crystal & symmetry & case & method & remark & surface energy [J/m²] \\
\hline
Sn₄GeSe₅ (100) & I4 & 13.9-Å-thick slab & r²SCAN & - & 0.17 \\
beryllium cadmium selenide BeCdSe₂ & I4̄2d & (110) surface plane, 6.0-Å-thick slab & r²SCAN & - & 0.45 \\
ZrIn2Al & I4/mmm & (100) surface, 10.3 Å film & DFT-LDA & doubtful: it includes the strain energy of another functional's geometry & 1.60 \\
Ga₂BP₃ (010) & Cm & 16.3-Å-thick slab & mBEEF & doubtful: it includes the strain energy of another functional's geometry & 0.84 \\
CsHIF₇ (100) & P1̄ & 10.2-Å-thick slab & HSEsol+SOC & doubtful: it includes the strain energy of another functional's geometry & 0.14 \\
ScCuOS & P4/nmm & (101) surface, 13.2 Å film & SevenNet-l3i5+D3(BJ) (machine-learned potential) & doubtful: the cells may differ in a second way, such as a distortion that only some of them made, so their differences needn't come from the stated change & 0.91 \\
indium gallium arsenide InGa₄As₅ & Cm & (010) surface plane, 6.1-Å-thick slab & HSE & - & 0.66 \\
calcium tantalum oxide CaTa₂O₆ & C2/m & (010) surface plane, 7.6-Å-thick slab & r2SCAN+D3(BJ)-ATM & - & 1.18 \\
Ti₂Pd₂In intermetallic & P4/mbm & (100) surface plane, 14.7-Å-thick slab & HISS & doubtful: it includes the strain energy of another functional's geometry & 1.91 \\
ZrTiFe₂ intermetallic & P4/mmm & (110) surface plane, 8.5-Å-thick slab & EAM (force field) & - & 2.13 \\
copper mercury indium selenide CuHg₂InSe₄ & Cm & (010) surface plane, 10.5-Å-thick slab & GGA-PBEsol & - & 0.25 \\
Hf3Rh2NiGa3 & P-62m & (10-10) surface, 6.1 Å film & PET-OMat-S (machine-learned potential) & - & 1.81 \\
Mg2Pd3Zn4 & C2/m & (001) surface, 15.0 Å film & MACE-MPA-0 (machine-learned potential) & - & 1.24 \\
LaFeSi2 & Cmcm & (100) surface, 6.2 Å film & GGA-PBEsol & - & 1.77 \\
potassium lithium thallium antimonide KLiTlSb & R3m & (112̄0) surface plane, 9.4-Å-thick slab & GGA-PBEsol & - & 0.38 \\
Al₂GaAsSb₂ (100) & I4̄m2 & 10.6-Å-thick slab & r2SCAN+D3(BJ)-ATM & - & 0.77 \\